Simulation summary

1. AsCoSc2 (space group Amm2): PBEsol+DMFT maximum PM-phase persistent d-shell moment 0.260 Bohr magnetons, maximum instantaneous local moment of a d shell 1.443 Bohr magnetons, quasiparticle mass renormalisation 1.346
2. Ga4AlP4As (space group I-4m2): DFT-PBEsol volume per atom 20.7 Å³ per atom
3. BiCuPd6 (space group P4/mmm): DFT-PBEsol density of states N(E) averaged over approximately EF ± 0.4 eV 0.903 states/eV per atom
4. NaO3 (space group Imm2), (100) surface, 9.3 Å film: DFT-PBEsol (remark: doubtful: the cells may differ in a second way, such as a distortion that only some of them made, so their differences needn't come from the stated change) surface energy 0.22 J m-2